Computed values

Calculations on Pd substituting for Ni in FeCoPtNi in Pmmm (25% Pd) with PW91 yield a near-Fermi-level density of states (DOS, window half-width ≈ 0.4 eV) of 0.792 states/eV per atom, a spin polarization ratio near the Fermi energy of -41.99 %, a net spin magnetisation per cell of 22.05 μB and a largest local magnetic moment (spin contribution) of 2.858 μB.

Calculations on ScAlInN3 in Cc with vdW-DF-cx (remark: doubtful: it includes the strain energy of another functional's geometry) yield a ΔE_mix vs. Cc ScIn₂N₃ and Cc ScAl₂N₃ of 24.82 meV atom⁻¹.

With PBEsol, we obtain for the (100) surface of SnSrP in P4/nmm, tetragonal (6.5 Å thick film) a work function of 3.3 eV.

With LDA, we obtain for Al₂GaIn in Pm, monoclinic (remark: doubtful: it includes the strain energy of another functional's geometry) a formation energy from the elements of 0.1 eV per atom.

Calculations on SnTi₃O₈ in R3̄, rhombohedral with PBE yield a mh* (harmonic average over directions) of 0.778 mₑ.

With PBE+D3(BJ), we obtain for the As_Te defect (site 1 of 3) in Pt₄Se₅Te₃ in P3m1, trigonal (1 out of 9) a ΔE_sub of 0.2 eV.

Calculations on the (100) surface of gallium antimonide in I4̄m2, tetragonal (5.4 Å thick film) with LDA yield a work function of 4.5 eV. In experiments on GaSb (F-43m), the work function is 4 eV (single crystal, (100) face, p-type).

With PBEsol, we obtain for ZrSiC₂ in P6₃mc, hexagonal an effective mass of electrons of 0.46 mₑ.